Computed values

TaAuCuZn [F-43m]
functional: PBEsol
lowest optical phonon at the zone centre (negative if imaginary): 122.4 cm⁻¹

Ca2AlO4 [I4/mmm]
functional: PBEsol
lowest optical phonon at the zone centre (negative if imaginary): 148.0 cm⁻¹
resistivity from phonons at 300 K (in the basal plane): 80.68 μΩ cm
resistivity from phonons at 300 K (along c): 80.37 μΩ cm
electron-phonon coupling constant λ: 0.354
electrons' mean free path at 300 K: 2.875 nm

Ta5Pt [C2/m], +1.5% biaxial strain in the (100) plane
functional: SevenNet-0 (machine-learned potential)
lowest optical phonon at the zone centre (negative if imaginary): 47.71 cm⁻¹

Ni2InSb [P-6m2]
functional: PET-OMat-S (machine-learned potential)
lowest optical phonon at the zone centre (negative if imaginary): 128.0 cm⁻¹

TaNb6Zn [Pm-3]
functional: MACE-MPA-0 (machine-learned potential)
lowest optical phonon at the zone centre (negative if imaginary): 84.69 cm⁻¹

Sc3IrRh2Ga3 [P-62m]
functional: PET-OMAD-S (machine-learned potential)
lowest optical phonon at the zone centre (negative if imaginary): 91.38 cm⁻¹

In5GaN6 [C222]
functional: r2SCAN
lowest optical phonon at the zone centre (negative if imaginary): 106.9 cm⁻¹
mean lattice thermal conductivity at 300 K: 62.31 W/(m K)
mean lattice thermal conductivity at 300 K with a single isotope of each element: 63.19 W/(m K)

SiC [Cmmm], at 9 GPa
functional: rev-vdW-DF2
lowest optical phonon at the zone centre (negative if imaginary): 223.4 cm⁻¹